Compound, Symmetry, Case, Theory, Remark, Result
MnP-type PdSi, Pnma, "(010) surface, 3.5 Å film", revPBE, -, density of states within about 0.2 eV of the Fermi level 0.500 states/eV per atom
FeGeSi, No. 46, "(010) face, slab thickness = 5.7 Å", PBEsol, -, density of states within about 0.2 eV of the Fermi level 0.587 states/eV per atom; spin polarisation near the Fermi level -2.18 %; largest spin moment on one atom 1.066 μB
TaNbN, No. 156, -, PW91, -, density of states within about 0.2 eV of the Fermi level 0.379 states/eV per atom; mean Fermi velocity 6.395 10⁵ m/s
Fe3Co2, -, "(0001) thin film, parent-cubic {111} orientation, thickness of about 8 Å, with replacement of the outermost cobalt by platinum", PBEsol, -, density of states within about 0.2 eV of the Fermi level 0.887 states/eV per atom; spin polarisation near the Fermi level -69.42 %; largest spin moment on one atom 2.834 μB
fluorite-type Al2Cu, Fm-3m, "(110) surface, 6.1 Å film", LDA, -, density of states within about 0.2 eV of the Fermi level 0.440 states/eV per atom
SrNi2Ge2, No. 139, "(100) face, slab thickness = 6.3 Å", PBEsol, -, density of states within about 0.2 eV of the Fermi level 0.500 states/eV per atom
MgLuLi2, No. 225, "(110) face, slab thickness = 7.5 Å", WC, -, density of states within about 0.2 eV of the Fermi level 1.057 states/eV per atom
ordered WSi1.5Ge0.5, No. 38, "(010) face, slab thickness = 9.1 Å", r²SCAN, doubtful, density of states within about 0.2 eV of the Fermi level 0.431 states/eV per atom